Computed values

With an independent-particle absorption spectrum (r²SCAN+rVV10, shifted to HSE06's gap), we obtain for TaNbO2Cl4 in C2 (gap: HSE06, wavelength: 378, thickness: 500) a computed optical absorption edge minus bandgap of 0.33 eV, a refractive index at 378 nm of 2.87 and a refractive-index anisotropy at 378 nm of 1.463. Calculations on CaHF (calcium hydride fluoride) in Pnma, No. 62 (gap: HSE06, wavelength: 589, thickness: 500) with an independent-particle absorption spectrum (r²SCAN+rVV10, shifted to HSE06's gap) yield a computed optical absorption edge minus bandgap of 0.32 eV, a refractive index at 589 nm of 1.73 and a refractive-index anisotropy at 589 nm of 0.014. With an independent-particle absorption spectrum (r²SCAN, shifted to HSE06's gap), we obtain for NbOCl2 (niobium oxydichloride) in Pmn21, No. 31 (gap: HSE06, wavelength: 589, thickness: 500) a computed optical absorption edge minus bandgap of 0.18 eV, a refractive index at 589 nm of 2.39 and a refractive-index anisotropy at 589 nm of 0.752. With an independent-particle absorption spectrum (r²SCAN+rVV10, shifted to HSE06's gap), we obtain for Ge23Si4 in Fd-3m (gap: HSE06, wavelength: 589, thickness: 500) a computed optical absorption edge minus bandgap of 0.27 eV, a refractive index at 589 nm of 4.79 and a refractive-index anisotropy at 589 nm of 0.000. With an independent-particle absorption spectrum (r²SCAN, shifted to HSE06's gap), we obtain for RbNbSeS2 in Cmc21, No. 36 (gap: HSE06, wavelength: 589, thickness: 500) a computed optical absorption edge minus bandgap of 0.60 eV, an abs. coeff. (589 nm) of 14.01 per μm, a photovoltaic efficiency limit for an absorber thickness of 500 nm of 11.7 %, a refractive index at 589 nm of 2.82 and a refractive-index anisotropy at 589 nm of 0.144. Calculations on CsTaF6 in R-3 (gap: HSE06, wavelength: 589, thickness: 500) with an independent-particle absorption spectrum (r²SCAN, shifted to HSE06's gap) yield a computed optical absorption edge minus bandgap of 0.06 eV and a polarization anisotropy of the absorption onset of 0.01 eV. Calculations on HgGaAsS in R3m, No. 160 (gap: own, wavelength: 589, thickness: 500) with DFT-r2SCAN yield a computed optical absorption edge minus bandgap of 0.20 eV, a computed E_P at the smallest direct gap of 6.47 eV, a polarization anisotropy of the absorption onset of 0.46 eV, an abs. coeff. (589 nm) of 12.17 per μm and a photovoltaic efficiency limit for an absorber thickness of 500 nm of 8.4 %. Calculations on Ra5Ba3Te8I8 in Cm (gap: HSE06, wavelength: 589, thickness: 500) with an independent-particle absorption spectrum (r²SCAN, shifted to HSE06's gap) yield a computed optical absorption edge minus bandgap of 0.05 eV, a refractive index at 589 nm of 2.39 and a refractive-index anisotropy at 589 nm of 0.466. With r²SCAN+rVV10, we obtain for Sn3Ir2Te3 in R-3, No. 148 (gap: own, wavelength: 589, thickness: 500) a computed optical absorption edge minus bandgap of 0.26 eV, a computed E_P at the smallest direct gap of 2.94 eV, a refractive index at 589 nm of 4.94 and a refractive-index anisotropy at 589 nm of 0.099. With an independent-particle absorption spectrum (PBEsol, shifted to HSE06's gap), we obtain for Cs2VOF5 in I4mm, No. 107 (gap: HSE06, wavelength: 589, thickness: 500) a computed optical absorption edge minus bandgap of 0.89 eV, a polarization anisotropy of the absorption onset of 0.04 eV, an abs. coeff. (589 nm) of 0.00 per μm, a photovoltaic efficiency limit for an absorber thickness of 500 nm of 0.0 %, a refractive index at 589 nm of 1.66 and a refractive-index anisotropy at 589 nm of 0.130. Calculations on Ca2BN2Cl in R-3m, No. 166 (gap: own, wavelength: 589, thickness: 500) with DFT-r2SCAN yield a computed optical absorption edge minus bandgap of 1.04 eV, a computed E_P at the smallest direct gap of 0.00 eV, a polarization anisotropy of the absorption onset of 0.29 eV, an abs. coeff. (589 nm) of 0.00 per μm, a photovoltaic efficiency limit for an absorber thickness of 500 nm of 0.0 % and a refractive index at 589 nm of 1.95. With an independent-particle absorption spectrum (r²SCAN+rVV10, shifted to HSE06's gap), we obtain for LaAgCdAs2 in P3m1, No. 156 (gap: HSE06, wavelength: 2000, thickness: 500) a computed optical absorption edge minus bandgap of 0.14 eV, a polarization anisotropy of the absorption onset of 0.37 eV, an abs. coeff. (2000 nm) of 0.00 per μm, a photovoltaic efficiency limit for an absorber thickness of 500 nm of 28.3 %, a refractive index at 2000 nm of 3.85 and a refractive-index anisotropy at 2000 nm of 0.080.